Calculated properties

compound	space group	theory	enthalpy of formation [eV atom⁻¹]
Ti<sub>2</sub>Co<sub>3</sub>In	P-3m1	DFT (r2SCAN)	-0.32
Rb2CdZnP2	P-6m2	r2SCAN+rVV10	-0.47
Cu<sub>2</sub>Au<sub>7</sub>	P-31m	DFT (r2SCAN)	0.00
K<sub>3</sub>TiO<sub>3</sub>(NH<sub>2</sub>)	P-1	DFT (r2SCAN)	-1.74
MgAu<sub>5</sub>	P-62m	DFT (r2SCAN)	-0.26
AgMg<sub>2</sub>SnSe<sub>4</sub>	I-42m	r2SCAN+rVV10	-0.78
SrNi<sub>4</sub>In	F-43m	DFT (r2SCAN)	-0.02
YScCS	R3m	DFT (r2SCAN)	-1.51